Calculated properties

With r2SCAN+rVV10, we obtain for a gain peak (mostly the symmetric C-H stretch of CH3 bonded to Si) in the infrared difference spectrum (after less before, reacting groups only, field normal to the surface, 20 cm-1 line width) of the step O-H* + SiMe3(NMe2) → O-SiMe3* + HNMe2 on dried a-SiO2 surface (strained, exposed Si, 1.4 free OH nm⁻²) (1.5 nm² cell) (remark: such values missed their lab check in r2SCAN+rVV10; one small patch, and a learned potential made the glass; the product may have lower forms) a harmonic normal-mode frequency of 3014 cm^-1.
With r²SCAN, we obtain for an O atom (bonded to 2 Ga and 1 Zn; 3.84 Å from the defect) at interstitial H (charge +1; as a hydroxyl; nearest metals Zn at 2.4 Å, Ga at 2.5 Å, Ga at 2.6 Å, In at 2.8 Å and In at 3.0 Å) in InGaZnO4 (amorphous, low density, 4.75 g/cm³) (remark: not checked against measurements; a learned potential made the glass; includes a lasting rearrangement of the glass; without the cell's charged background, about 0.2 eV higher per unit of positive charge; with the core hole its sign may differ) an O 1s BE shift (initial state only) vs. mean O BE of the defect-free film of 0.12 eV and a change in the atom's initial-state O 1s binding energy on introducing the defect of 0.19 eV.